Simulation summary

compound  space group  system  theory  result  lab value
CuPN2  I-42d  Ge substituting for N, 5% Ge  HSE06  calculated largest eigenvalue gap in the neighborhood of the Fermi level 0.857 eV; calculated E_LUMO − E_HOMO 0.837 eV; net spin magnetization integrated over the cell 1 μB; max. atomic spin moment ms 0.208 μB  -
Pb4AsI5  P-1  neutral As interstitial, 30-atom cell  HSE06  calculated largest eigenvalue gap in the neighborhood of the Fermi level 0.473 eV; calculated E_LUMO − E_HOMO 0.000 eV  -
La₂PdZnO₆ (lanthanum palladium zinc oxide)  R-3  -  HSE06  calculated largest eigenvalue gap in the neighborhood of the Fermi level 3.022 eV; calculated E_LUMO − E_HOMO 3.022 eV  -
Cd₂SSe  Pmm2  neutral sulfur monovacancy (V_S) (site 2 of 2), 24-atom simulation cell  HSE06  calculated largest eigenvalue gap in the neighborhood of the Fermi level 1.741 eV; calculated E_LUMO − E_HOMO 1.741 eV  -
hexagonal perovskite Ba₅Nb₄O₁₅  -  aluminum substituting for niobium (Al_Nb) (3-fold site), substituted fraction x = 1/4  r²SCAN  calculated largest eigenvalue gap in the neighborhood of the Fermi level 1.695 eV; calculated E_LUMO − E_HOMO 0.523 eV  undoped Ba5Nb4O15 (layered perovskite, P-3m1): band gap 3.85 eV
CsAuCdSe₂ (cesium gold cadmium selenide)  C2/m  neutral selenium monovacancy (V_Se), 30-atom simulation cell  PBEsol  calculated largest eigenvalue gap in the neighborhood of the Fermi level 1.835 eV; calculated E_LUMO − E_HOMO 1.835 eV  -
Mn₂InTaO₆ (manganese indium tantalum oxide)  R3  thallium substituting for indium (Tl_In), substituted fraction x = 1/4  r²SCAN  calculated largest eigenvalue gap in the neighborhood of the Fermi level 1.030 eV; calculated E_LUMO − E_HOMO 1.030 eV  -
BaCaTe4  P4/nbm  Sc substituting for Ca, 1 in 8  r²SCAN  calculated largest eigenvalue gap in the neighborhood of the Fermi level 0.361 eV; calculated E_LUMO − E_HOMO 0.000 eV  -